First-principles data

Compound	Case	Theory	Remark	Result
bare wurtzite ZnO(10$\bar{1}$0) surface	C atom (in C4H12HfN2; bonded to 3 H and N; C-N 1.47 Å; one of 3 alike) of the adsorbed product of the step Hf(NMe2)3* → Hf(NMe2)2* + NMe2* (earlier: Hf(NMe2)4 dissociates at its bond to NMe2), surface concentration Γ = 0.75 nm⁻²	r2SCAN+rVV10	the product may have lower forms	d$_{min}$(C–H) 1.09 Å; d$_{max}$(C–H) 1.10 Å; perpendicular height above the outermost heavy atom of the adsorbate-free substrate 2.7 Å
amorphous mixed oxide of indium, gallium and zinc in the atomic proportions 5:1:6	O atom (bonded to 4 In at 2.13 to 2.23 Å), quenched sample no. 1, free of defects	HSE06 on r2SCAN geometries	such values missed their lab check; a learned potential made the glass	¹⁷O NMR quadrupolar coupling parameter C_Q 2.22 MHz
gaseous ZrCl2(OiPr)	name: dichloro(isopropoxo)zirconium	ωB97M-V without VV10//ωB97X-D3(BJ)	-	net dipole moment 3.71 D
bare Ru(0001) as against amorphous TiO$_2$ with 4.1 × 10¹⁴ OH/cm²	initial uptake of bis(ethylcyclopentadienyl)ruthenium with no inhibitor, precursor partial pressure 10 Pa	transition-state theory on r2SCAN+rVV10 (no better than guessing on published processes)	this method missed its lab check on sticking probabilities; first steps on ideal surfaces, not a film's selectivity; one patch of a glass that a learned potential made; the limits are for a further step that takes 1 s or no time; this approach missed its lab check on selectivity; uptake on Ru(0001) may be too high	lower bound on log10(r$_{uptake}$ on Ru(0001) / r$_{uptake}$ on TiO$_2$) at 150 °C 0.0; upper limit of the log10 uptake-rate ratio Ru(0001)/TiO$_2$ at 150 °C 13.8
ferroelectric LiNbO$_3$	Ti interstitial	DFT-HSE06	a lower state may be missing; the guest may have taken a host atom's site; this method missed its lab check on levels	free-to-bound emission linewidth at room temperature (hole capture in charge state +3) 0.74 eV
amorphous SiO2 with 1.4 free OH per nm²	etch step (*O)2SiF2 + HF(g) → (*O)SiF3 + *OH (HF breaking the Si-O back bond; once the site has reacted with 1 HF), at the Si that starts bonded to F at 1.58, F at 1.58, O at 1.59 and O at 1.60 Å, whose 1.60 Å bond breaks, 1.45 nm² cell	r2SCAN+rVV10	one patch of a glass that a learned potential made; one site of one small amorphous model; the surface is metastable, as it has a lower form	Si-F distance at the transition state (a bond that the reaction forms) 1.90 Å; O-H distance at the transition state (a bond that the reaction forms) 1.16 Å; fluorine–hydrogen separation in the transition state for the bond that breaks 1.21 Å; silicon–oxygen separation in the transition state for the bond that breaks 1.73 Å; lower bound on the magnitude of the TS imaginary frequency 776 cm^-1
adsorbate-free Mo(110)	reaction W(CO)6 → W(CO)5* + CO* (dissociative adsorption), 1.12 nm² supercell	rev-vdW-DF2//r2SCAN+rVV10	r2SCAN+rVV10 missed its lab check on barriers	activation energy with respect to the adsorbed reactant 0.18 eV; apparent activation energy (TS relative to the separated reactants) -4.56 eV; reverse reaction barrier 0.51 eV
gaseous NiBr2	-	PBE0-D3(BJ)	-	ΔE(BS singlet − triplet) 55.0 kJ/mol